DFT results

r²SCAN+rVV10 run on SrNbO3(100) (Pnma) on GaAs(110) (F-43m) finished: shortest interfacial contact distance = 1.94 angstrom, interface dipole (ID) = -1.10 eV
r²SCAN+rVV10 run on YB6(110) (Pm-3m) on SrHfO3(001) (Pnma) finished: shortest interfacial contact distance = 1.43 angstrom, interface dipole (ID) = 1.73 eV
r²SCAN+rVV10 run on P-6m2 ZrTe(11-20) on Imma Ca3GeO(110) finished: shortest interfacial contact distance = 1.97 angstrom, interface dipole (ID) = 0.498 eV
r²SCAN+rVV10 run on TiO(20-1) (C2/m) on SrS(100) (Fm-3m) finished: shortest interfacial contact distance = 2.67 angstrom, interface dipole (ID) = 0.111 eV
r²SCAN+rVV10 run on PdCoO2(01-15) (R-3m) on BaTe(100) (Fm-3m) finished: shortest interfacial contact distance = 2.59 angstrom, interface dipole (ID) = 0.821 eV
r²SCAN+rVV10 run on Im-3m Fe(111) on Fd-3m C(111), fit 4 finished: shortest interfacial contact distance = 1.92 angstrom
r²SCAN+rVV10 run on TaS2(0001) (P6_3/mmc) on K2Te(111) (Fm-3m) finished: shortest interfacial contact distance = 3.23 angstrom, interface dipole (ID) = 2.51 eV
r²SCAN+rVV10 run on Pd(100) (Fm-3m) on MgO(100) (Fm-3m) finished: shortest interfacial contact distance = 2.29 angstrom, interface dipole (ID) = 1.62 eV
r²SCAN+rVV10 run on TaAs(101) (I4_1md) on CdF2(111) (Fm-3m), lattice match 2 finished: shortest interfacial contact distance = 2.05 angstrom, interface dipole (ID) = 0.0407 eV
r²SCAN+rVV10 run on HfB12(110) (Fm-3m) on ZnS(110) (F-43m) finished: shortest interfacial contact distance = 1.91 angstrom
r²SCAN+rVV10 run on Ti5Si3(10-10) (P6_3/mcm) on Al2O3(01-12) (R-3c) finished: shortest interfacial contact distance = 2.06 angstrom, interface dipole (ID) = 0.744 eV
r²SCAN+rVV10 run on ZrN(100) (Fm-3m) on SrAs(10-10) (P-62m) finished: shortest interfacial contact distance = 2.73 angstrom, interface dipole (ID) = -0.487 eV